First-principles data

When a chlorine-for-oxygen substitution complexed with a carbon-for-oxygen substitution in monoclinic ZrO<sub>2</sub> (charge 0, spin 1/2, on the O site with 4 Zr at a mean 2.21 Å and the O site with 3 Zr at a mean 2.09 Å, about C1 symmetry, nucleus: Zr with 6 O at 2.03 to 2.22 Å and 1 Cl at 2.44 Å, 4.71 Å from the atom with the most spin) is calculated with HSE06 (remark: this charge is never the stable one; the isotropic part lacks core polarization), the ⁹¹Zr dipolar hyperfine term T (A∥ = a<sub>iso</sub> + 2T) is -2.42 MHz.
When a lanthanum-for-hafnium substitution in ordered Hf<sub>0.5</sub>Zr<sub>0.5</sub>O<sub>2</sub> (Pc) (polar orthorhombic phase, Hf and Zr in alternate (001) planes, charge +2, spin 3/2, about C1 symmetry, nucleus: Zr with 7 O at 2.03 to 2.28 Å, 8.26 Å from the atom with the most spin) is calculated with PBEsol on HSE06 geometries (remark: a lower, rearranged state exists; the defect's images may have set the spin's place; the isotropic part lacks core polarization), the ⁹¹Zr dipolar hyperfine term T (A∥ = a<sub>iso</sub> + 2T) is -1.94 MHz.